DFT results

With r²SCAN shifted to the HSE06 gap, we obtain for KSnPS4 (space group P21/c) a computed onset above band gap of 0.13 eV, an onset of direct absorption at 10 per μm of 3.06 eV, a direct absorption at 589 nm of 0.00 per μm and an efficiency of an ideal solar cell 0.5 μm thick by direct absorption of 8.9 %.

Calculations on LaO6Se2 (space group C2/c) with r²SCAN yield a mean Bader basin volume (La) of 18.4 Å³, a mean Bader basin volume (Se) of 14.3 Å³ and a mean Bader basin volume (O) of 14.9 Å³.

With r²SCAN+rVV10, we obtain for AlGaMnSe4 (space group I-4) a distance to the next valence band of its spin of 0.03 eV.

With r²SCAN, we obtain for Al3RhSc2Si2Y (space group Amm2) a field gradient Vzz (Rh) of 2.35 ×10²¹ V/m², a field gradient's asymmetry (Rh) of 0.84, a field gradient Vzz (Si) of -2.46 ×10²¹ V/m² and a field gradient's asymmetry (Si) of 0.47.